r2SCAN predicts that SrCu2AlS4 in I-42m has a formation energy of -1.12 eV atom⁻¹.